Computed values

| Compound | Space group | Case | Functional | Remark | Formation energy from the elements [eV/atom] | lab value |
|---|---|---|---|---|---|---|
| In2GaAsSb2 | P3m1, no. 156 | - | PBE | - | -0.17 | - |
| ordered Hf0.5Zr0.5O2 | C2/m, no. 12 | - | MACE-MPA-0+D3(BJ) (machine-learned potential) | - | -3.64 | - |
| rock salt titanium(III) nitride | - | - | revTPSS | - | -1.82 | formation enthalpy -334.4 kJ/mol (298 K) |
| InB2As3 | P-3m1, no. 164 | - | LDA | doubtful: it includes the strain energy of another functional's geometry | 0.26 | - |
| ordered Cd0.125Mg0.875S0.75Te0.25 | P3m1, no. 156 | - | LDA | doubtful: it includes the strain energy of another functional's geometry | -1.20 | - |
| YLuN2 | P4/mmm, no. 123 | - | PBE | - | -1.96 | - |
| Li2CaMgP2O8 | P-3, no. 147 | - | SevenNet-0 (machine-learned potential) | - | -2.64 | - |
| lanthanum lutetium oxide (LaLuO3) | C2/m, no. 12 | - | PBE | - | -3.49 | - |
| BaGa2Al2 | Imm2, no. 44 | - | r2SCAN+D3(BJ) | doubtful: it includes the strain energy of another functional's geometry | -0.39 | - |
| CaPbTi2O6 | P4/mmm, no. 123 | - | SevenNet-l3i5 (machine-learned potential) | - | -2.69 | - |
| K5Sr2Bi3 | I4/mmm, no. 139 | - | PET-OMat-S (machine-learned potential) | - | -0.53 | - |
| C3Si7 | R3m, no. 160 | - | r2SCAN | - | 0.20 | - |
| MgZn2O3 | P3m1, no. 156 | - | LDA | - | -2.00 | - |
| ordered Ta0.25Nb0.75As0.5P0.5 | Pmm2, no. 25 | - | LDA | - | -0.89 | - |
| Sn2Ge5C | P3m1 | - | PBE | - | 0.34 | - |
| Mg4InFeO7 | P63/mmc, no. 194 | - | PBE+U | - | -2.56 | - |
| ordered Hf0.25Zr0.5Ti0.25Se2 | P-4m2, no. 115 | - | SevenNet-0 (machine-learned potential) | - | -1.10 | - |
| Li5SbO | F-43m, no. 216 | - | PBE | doubtful: it includes the strain energy of another functional's geometry | -0.91 | - |
| Ge7C | P3m1 | - | PET-MAD-S 1.6 (machine-learned potential) | - | 0.34 | - |
| GeSc2Se4 | I-4m2, no. 119 | - | LDA | - | -1.25 | - |
| defect chalcopyrite HgAl2Te4 | - | - | MACE-MPA-0+D3(BJ) (machine-learned potential) | - | -0.32 | - |
| Ca2IrCrO6 | P-1, no. 2 | - | PBE+U | - | -2.40 | - |
| Ba2Sc2NiO6 | I4mm, no. 107 | - | PBE+U | - | -3.06 | - |
| Co4B3 | C2/c, no. 15 | - | PBEsol | - | -0.34 | - |
| ordered WGe0.25Si1.75 | Amm2, no. 38 | - | SCAN | doubtful: it includes the strain energy of another functional's geometry | -0.22 | - |
| Sr2TiN2Cl2 | I4/mmm | - | PBEsol | - | -1.77 | - |
| Cs2AuMnCl6 | P-3m1, no. 164 | - | MACE-MPA-0 (machine-learned potential) | - | -1.34 | - |
| Ni3Cu3Sn2 | Pm | - | PBE | doubtful: it includes the strain energy of another functional's geometry | 0.01 | - |
| antimony monophosphide (SbP) | - | free-standing 2D crystal | PET-MAD-S 1.6 (machine-learned potential) | doubtful: it relaxed to a cell whose proportions differ from the given one's by over 8% | 0.14 | - |
| LuMn4B3O10 | Cm, no. 8 | - | PBE+U | - | -2.69 | - |
| LuInGa2O6 | P-3m1, no. 164 | - | MACE-MPA-0 (machine-learned potential) | - | -2.41 | - |
| Ru5CuAl6 | Cmmm, no. 65 | - | PBEsol | - | -0.62 | - |